Q: What does PBEsol on HSE06 geometries give for a Fe–Ge defect pair (FeGa–GeGa) in gallium mononitride (charge +1, spin 5/2, about Cs symmetry, nucleus: Ga with 4 N at 1.94 to 1.95 Å, 3.18 Å from the atom with the most spin, mean of 2 alike)?
A: The Voronoi spin population of the atom is 0.014 electrons.

Task: estimate the r²SCAN+rVV10 result for the band of the Si-O stretch of O bonded to Ga and Si (mixed with the Ga-O stretch of O bonded to Ga and Si; one mode per cell) at the reacting site before the step Ga-O-H* + HfCl4 → Ga-O-HfCl3* + HCl (earlier: GaMe3 binds at O-H and loses Me as CH4, then H2O replaces the grafted group's Me with OH, releasing CH4 (twice)) on α-cristobalite SiO2(101) with 4.9 single silanols per nm² (1.6 nm² cell).
Answer: avg. bond length (stretching bonds) 1.596 Å, longitudinal Cartesian force constant between the bonded atoms 30.8 eV/Å² and participation of the named motion in the band 68 %

Task: estimate the LAK on r²SCAN geometries result for an In atom (neighbours O at 2.10, 2.12, 2.22, 2.29 and 2.33 Å; H at 1.90 Å; nearest metal In at 3.25 Å; 1.9 Å from the defect) at interstitial H (charge -1; as H on metal; nearest metals In at 1.9 Å, In at 2.0 Å, Zn at 2.7 Å, Ga at 2.9 Å and In at 3.4 Å) in a-In–Ga–Zn–O with cation ratio In:Ga:Zn = 3:1:1 (remark: such values missed their lab check, which had only other elements; a learned potential made the glass; usually not the lowest form at this charge).
Answer: QCC C_Q for In-115 287 MHz and quadrupole asymmetry parameter η 0.66

Q: What does B2GP-PLYP-D3(BJ)//ωB97X-D3(BJ) give for gaseous FeCpMe(CO)2⁻ (doublet, anion of: dicarbonyl(cyclopentadienyl)(methyl)iron) (remark: spin-contaminated)?
A: The electronic spin-state splitting E_quartet − E_doublet is 0.80 eV.

Task: estimate the ωB97X-D3(BJ) result for the gas-phase protolysis Nb(CH3)3Cl2 + HI → Nb(CH3)3ClI + HCl.
Answer: newly formed Nb–I bond distance in product 1 2.67 Å, Mayer bond order (MBO) of the newly formed Nb–I bond in the first product 1.24, q_Hirshfeld(Nb) in product 1 0.76 e, newly formed H–Cl bond distance in product 2 1.28 Å and second-product Mayer bond order for the newly created H–Cl bond 0.99

Task: estimate the r2SCAN meta-GGA result for MgZnO2, Pmc2₁ phase, with 12.5% of Zn replaced by Mo (2.6 × 10^21 cm^-3) (ordered alloy, periodic array of neutral dopants, at the undoped r2SCAN lattice, lowest competing form, site symmetry 1) (remark: not checked against measurements).
Answer: energy relative to the preferred form with site symmetry m 0.06 eV, mean bond distance between the molybdenum atom and its first neighbours 2.117 Å, shortest distance from Mo to an atom in its first coordination shell 2.014 Å, max. Mo NN distance 2.278 Å, off-site displacement of the molybdenum atom 0.35 Å and net magnetisation per impurity atom 3.89 μ_B

Task: estimate the CCSD(T)//ωB97X-D3(BJ) result for the gas-phase dissociative ionization e⁻ + AsMe2(NHtBu) → AsMe2⁺ + NHtBu + 2 e⁻ (remark: not checked against measurements).
Answer: thermodynamic energy threshold E_thr at 0 K 10.63 eV

Task: estimate the ωB97M-V//ωB97X-D3(BJ) result for the gas-phase ligand exchange ScCp2Cl + SiH3N(CH3)2 → Sc(N(CH3)2)Cp2 + SiH3Cl (remark: not checked against measurements).
Answer: 298 K reaction enthalpy 90.4 kJ mol⁻¹, reaction free energy ΔG at 100 °C and 1 bar 105.2 kJ mol⁻¹, reaction free energy ΔG at 200 °C and 1 bar 109.0 kJ mol⁻¹, reaction free energy ΔG at 300 °C and 1 bar 112.8 kJ mol⁻¹ and reaction free energy ΔG at 400 °C and 1 bar 116.4 kJ mol⁻¹

Task: estimate the HSE06 hybrid DFT result for an Al–W defect pair (AlZr–WHf) in hafnium zirconate [Pc, No. 7] (polar orthorhombic phase, Hf and Zr in alternate (001) planes, charge +2, spin 1/2, about C1 symmetry, nucleus: Zr with 7 O at 2.05 to 2.53 Å, 2.53 Å from the atom with the most spin) (remark: the isotropic part is numerically unsure by about 3 MHz; the isotropic part lacks core polarization).
Answer: A(⁹¹Zr) principal value (smallest in magnitude) 2.68 MHz, zirconium-91 principal hyperfine coupling (intermediate in magnitude) 4.73 MHz and ⁹¹Zr principal hyperfine coupling constant of largest magnitude 4.89 MHz

Task: estimate the ωB97M-V/SMD//B3LYP-D4 result for the first transition state for breaking the Si-N bond between Si(OH)3 and NHSi(OH)3 (SiN cluster model) by H3PO4 together with H3O⁺ in aqueous solution (3 further explicit waters, etchant at 1 mol/L, its parts already together, associative path; at this point: Si-O forms).
Answer: Wiberg bond index of the Si–N bond to the leaving group 0.56, partial charge on the central Si from IAO population analysis 1.91 e, IAO charge on the leaving N -0.97 e and Si-O Wiberg bond order (forming bond) 0.08

Task: estimate the BEEF-vdW on rescaled rev-vdW-DF2 geometries result for Co-doped Cu(111) (one substitutional dopant, site 2.1 Å below the surface) (remark: the same calculation in rev-vdW-DF2 missed its lab check on pure metals; its moment differs between functionals, so its structure may too; a lower magnetic state may have been missed).
Answer: substitution energy relative to bulk Cu and ferromagnetic bulk Co 0.66 eV

Task: estimate the r²SCAN+rVV10 result for Y-doped polar orthorhombic HfO2 (Pca2₁) with Y on 6.25% of cation sites and charge-compensating vacancies on 1.56% of O sites (Hf30Y2O63 SQS supercell, one configuration, matched to the polar phase's (001) plane at +2% biaxial strain, own lowest-energy orientation) (remark: not checked against measurements).
Answer: pseudocubic lattice parameter, shortest axis 4.977 Å, median of the three pseudocubic lattice parameters 5.135 Å and length of the longest pseudocubic cell edge 5.350 Å

Task: estimate the B3LYP-D4/C-PCM result for the third activated complex of the reaction in which an aqueous HF2⁻ ion breaks the silicon–germanium bond of the SiGe model compound Si(GeH3)(OH)2-GeH3 (1 further explicit water, etchant at 1 mol/L, associative path; at this point: 2 H transfers).
Answer: d(Si–Ge) for the bond to the leaving group 4.124 Å and absolute value of the imaginary frequency 962 cm-1

Q: What does LAK on r²SCAN geometries give for cubic SrTiO3 (Pm-3m) doped with Ce on 6.25% of the Ti sites (1.0×10²¹ cm⁻³) (non-SOC calculation, ordered array of neutral impurities, host at its undoped r2SCAN lattice constants) (remark: not checked against measurements; forms that distort the whole host were lower)?
A: The energy shift of the top of the valence band on doping, with the cores of the host atoms lined up is -0.039 eV, the band-unfolding weight of the VBM state is 99 %, the Ce contribution to the valence band maximum is 0.0 %, the shift of the conduction band minimum on doping, referenced to the host atomic cores is 0.058 eV, the Bloch spectral weight of the CB edge is 76 % and the CBM weight on Ce is 0.2 %.

Q: What does harmonic transition-state theory on RPBE//rev-vdW-DF2 give for N2H4* decomposition to 2 NH2* on the (211) surface of iridium already carrying 1.6 cyclopentadienyl (Cp) groups per square nanometer (supercell area of 1.82 nm²)?
A: The log10(kf/s⁻¹) at 200 °C is 12.9, the log10(kf/s⁻¹) at 300 °C is 13.0, the log10(kf/s⁻¹) at 400 °C is 13.1 and the log10(k_rev/s⁻¹) at 300 °C, per site at unit coverages is -9.6.

Q: What does HSE06 hybrid DFT give for Sc on Ga's site in Ga7AlAs8 [F-43m] (an ordered alloy, on the 24g site with 4 As neighbours at a mean 2.46 Å)?
A: The dNN(Sc–As) at q = 0 is 2.58 Å and the displacement of Sc from the lattice site in charge state 0 is 0.07 Å.

Q: What does RPBE//r²SCAN+rVV10 give for the reaction RuCp2 → C10H9Ru* + H* (dissociative adsorption) on clean (111) surface of Pt (1.07 nm² supercell) (remark: r2SCAN+rVV10 missed its lab check on barriers; a barrierless path may exist; a higher saddle may lie on the way; a lower path may exist; its electronic state is in doubt; the saddle covers only a later part of the step; the saddle covers only part of the step)?
A: The activation energy of the reverse reaction is 0.24 eV.

Q: What does r²SCAN+rVV10//rev-vdW-DF2 give for adsorbed AlCl3 on Al/Ru-terminated RuAl(110) (remark: the same calculation in rev-vdW-DF2 missed its lab check; the slab's lower magnetic state isn't used)?
A: The ΔE_ads (negative for stable adsorption) is -2.60 eV and the E_form (ref. Al(s), HCl(g), H2(g)) is -5.72 eV.

Task: estimate the RPBE//rev-vdW-DF2 result for Ni(cyclo[CCHCHCHCH])* → Ni* + cyclo[CCHCHCHCH]* on Al-terminated NiAl(100) (remark: the saddle has no imaginary mode on a rigid slab).
Answer: transition-state energy relative to the adsorbed reactant 0.34 eV

Task: estimate the r²SCAN with a full core hole result for an O atom (of a hydroxyl; neighbours Ga at 2.10 Å (which has 5 O), In at 2.19 Å (6 O), In at 2.28 Å (6 O); H at 0.975 Å; 0.98 Å from the defect) at interstitial H (charge +1; as a hydroxyl; nearest metals In at 2.5 Å, Ga at 2.7 Å, In at 2.7 Å, In at 2.8 Å and Ga at 2.9 Å) in amorphous ternary oxide containing indium and gallium in a mole ratio of 1 to 1 (remark: such values missed their lab check; a learned potential made the glass).
Answer: shift in the O K-edge absorption threshold with respect to the same atom without the defect 2.23 eV and O K-edge absorption centroid shift relative to the same atom without the defect 0.77 eV

Q: What does ωB97M-V/SMD//B3LYP-D4 give for the aqueous cleavage of the Si-O bond of SiF-O at a corner of the prism Si6O9, on the edge between its two triangles, whose other corners bear H (a cluster model of SiO2) by acid hydrolysis with H3O⁺ (1 M etchant, 3 more waters treated explicitly, associative channel, distinct from the lowest-lying path found) (remark: this method missed its lab check; probably too high, as the hydronium must stay beside the bond)?
A: The maximum Gibbs energy rise from the reactants or any minimum to a later transition state at 25 °C is 110.6 kJ mol⁻¹.

Task: estimate the HISS result for the O vacancy (VO) in cubic scandium sesquioxide [Ia-3, No. 206] (M_tot = 1 μ_B at q = +1, M_tot = 0 μ_B at q = 0) (remark: such values missed their lab check).
Answer: reorganization energy in charge state +1, from the optimized geometry of charge state 0 0.95 eV, SHR in charge state +1, from the geometry of charge state 0 17, effective vibrational energy ħΩ of the charge +1 state along the +1/0 configuration coordinate 50 meV, reorganization energy in charge state 0, from the optimized geometry of charge state +1 0.91 eV, SHR in charge state 0, from the geometry of charge state +1 16 and effective vibrational energy ħΩ of the charge 0 state along the +1/0 configuration coordinate 49 meV

Q: What does harmonic transition-state theory on rev-vdW-DF2 give for H2O2* dissociation to 2 OH* on Mo(110) pre-covered with 8.9 Cl atoms/nm² (supercell area of 1.12 nm²) (remark: this method missed its lab check on clean surfaces' barriers; an adsorbed state may be short-lived; only a state on top of the layer, and a chemisorbed one may have been missed; the barrier may be too high, as the path starts above the reactants' lowest state; the layer rearranges into a higher form than its reference, and a lower one may exist; the saddle is mainly another motion than the bond's breaking)?
A: The log10(kf/s⁻¹) at 200 °C is 1.4, the log10(kf/s⁻¹) at 300 °C is 3.1 and the log10(kf/s⁻¹) at 400 °C is 4.3.

Task: estimate the r²SCAN on r²SCAN+rVV10 geometries result for the reaction S-S + H2O → S-OH + H-S of one molecule with one S-S bond in a-GeS2 (via the lowest-energy TS located among the bonds studied) (remark: barely checked against measurements; a learned potential made the glass; probably about 0.2 eV too low, to judge by coupled cluster on molecules).
Answer: activation energy relative to the molecule's lowest-energy state next to the bond 2.15 eV

Task: estimate the optB86b-vdW on r²SCAN geometries result for dissolved Re in RhSi [Pnma] (rich limits set by the pure elements or spontaneous vacancies, ignoring other compounds) (remark: not checked against measurements).
Answer: equilibrium interstitial diffusion activation energy Q in the Rh-rich limit, measured from its lowest-energy site 3.69 eV and equilibrium interstitial diffusion activation energy Q in the Si-rich limit, measured from its lowest-energy site 5.26 eV

Task: estimate the HSE06 hybrid DFT result for a Ge–vacancy defect pair (GeY–VO) in C-type yttrium sesquioxide (energetically preferred configuration in each charge state) (remark: not checked against measurements).
Answer: change in defect formation energy at -1.5% volumetric strain under hydrostatic deformation, charge state +1, Fermi level at the VBM -94 meV, change in defect formation energy at +1.5% volumetric strain under hydrostatic deformation, charge state +1, Fermi level at the VBM 75 meV, ΔEf at -2% biaxial strain in the (001) plane, lowest-energy defect orientation, q = +1, EF = E_VBM -177 meV, ΔEf at +2% biaxial strain in the (001) plane, lowest-energy defect orientation, q = +1, EF = E_VBM 32 meV, change in defect formation energy at -1% strain under uniaxial stress along [110] for charge state +1, most favorable orientation, Fermi level at the VBM -55 meV and change in defect formation energy at +1% strain under uniaxial stress along [110] for charge state +1, most favorable orientation, Fermi level at the VBM -12 meV

Task: estimate the r²SCAN+rVV10 result for the reaction H2S → SH* + H* (dissociative adsorption) on monoclinic HfO2(-111), bare (cell area 1.31 nm²).
Answer: ZPE(TS) − ZPE(adsorbed reactants) -0.04 eV, vibrational zero-point contribution to the saddle-point energy relative to the reactants at infinite separation 0.03 eV, ZPE correction to the pre-reaction adsorption energy 0.07 eV and ZPE correction to the reaction energy, separated reactants to product 0.13 eV

Q: What does optB86b-vdW on r²SCAN geometries give for Re impurity in tantalum(IV) carbide [Fm-3m, No. 225] (element-rich limits at μi = μi(pure element) or where a vacancy formation energy reaches zero, other compounds neglected) (remark: not checked against measurements)?
A: The equilibrium interstitial diffusion activation energy Q in the Ta-rich limit, measured from its lowest-energy site is 9.40 eV and the equilibrium interstitial diffusion activation energy Q in the C-rich limit, measured from its lowest-energy site is 9.99 eV.

Task: estimate the HSE06 on r²SCAN geometries result for CdTe (F-43m) with Cu on 6.25% of the Cd sites (9.0×10²⁰ cm⁻³) (periodic array of neutral dopants, at the undoped r2SCAN+rVV10 lattice, no spin-orbit coupling) (remark: this method missed its lab check).
Answer: theoretical Eg(charged) − Eg(neutral) for the undoped host with as many holes in jellium 0.003 eV, optical bandgap increase of the undoped host with as many holes in a homogeneous neutralizing background 0.398 eV, m*_opt (undoped host + jellium, same hole concentration) 0.616 m_0 and bare plasma frequency ωp of the pristine host at equal hole density in a uniform neutralising background 1.42 eV

Q: What does DFT-LDA give for t-phase HfO2 (space group P42/nmc) with 12.5 cation% Al and 6.25 cation% W (no applied stress, one SQS realization with cell contents Hf26Al4W2O64) (remark: not checked against measurements; the tetragonal cell is distorted, and is tetragonal only on average)?
A: The average ion-clamped dielectric constant ε∞ is 5.10.

Task: estimate the PBEsol on HSE06 geometries result for an Al–vacancy defect pair (AlB–VN) in hexagonal boron nitride (at the measured lattice, charge 0, spin 1/2, about C2 symmetry, nucleus: N with 3 B at 1.43 to 1.46 Å, 1.43 Å from the atom with the most spin, mean of 2 alike).
Answer: isotropic hyperfine parameter A_iso of ¹⁴N 1.78 MHz, axial part b of the ¹⁴N hyperfine interaction (A∥ = a_iso + 2b) 0.78 MHz, CQ(¹⁴N) -0.36 MHz and Voronoi spin population of the atom 0.006 electrons

Task: estimate the r²SCAN+rVV10 result for an unsupported 6-cation-layer (010) slab cleaved from ferroelectric o-ZrO2 (Pca21) (Ps ∥ c, 2×1 cell, bare, 1 substitutional Ti on the Zr site per 54 Å² cell, dopants in the subsurface (second) cation layer) (remark: not checked against measurements).
Answer: dissolution energy of rutile TiO2 with displaced host cations forming monoclinic ZrO2 -0.333 eV per Ti and doping-induced change in the vacuum level difference (dopant-side surface minus opposite surface) -0.19 eV